Y3Si6N10F (P4bm), no spin
functional: r2SCAN
crystal density: 4.28 g/cm³
cohesive energy of the solid: 5.96 eV per atom

NaZrSb (P4/nmm)
functional: r2SCAN
crystal density: 4.73 g/cm³
decomposition energy ΔEd (compound minus competing phases): 161 meV/atom
cohesive energy of the solid: 3.65 eV per atom
density of states at the Fermi level: 0.67 per eV per atom

Al1 Co1 Nb1 (#62)
functional: r2SCAN
crystal density: 7.02 g/cm³
decomposition energy ΔEd (compound minus competing phases): 78 meV/atom
cohesive energy of the solid: 5.29 eV per atom
density of states at the Fermi level: 0.66 per eV per atom

Li1 Mg2 Pt1 (#225)
functional: r2SCAN
crystal density: 6.41 g/cm³
decomposition energy ΔEd (compound minus competing phases): -48 meV/atom
cohesive energy of the solid: 3.32 eV per atom
density of states at the Fermi level: 0.35 per eV per atom

Be2BPN4 (Pc)
functional: r2SCAN
crystal density: 3.32 g/cm³
decomposition energy ΔEd (compound minus competing phases): 33 meV/atom
cohesive energy of the solid: 5.73 eV per atom

O4 Ti3 (#139)
functional: r2SCAN
crystal density: 4.97 g/cm³
decomposition energy ΔEd (compound minus competing phases): 40 meV/atom
cohesive energy of the solid: 6.65 eV per atom
density of states at the Fermi level: 0.30 per eV per atom

Al1 Ba3 N3 (#14)
functional: r²SCAN+rVV10
crystal density: 5.90 g/cm³
decomposition energy ΔEd (compound minus competing phases): 35 meV/atom
cohesive energy of the solid: 4.51 eV per atom

CsNaLiBi (P-3m1)
functional: r²SCAN+rVV10
crystal density: 4.41 g/cm³
decomposition energy ΔEd (compound minus competing phases): 40 meV/atom
cohesive energy of the solid: 2.05 eV per atom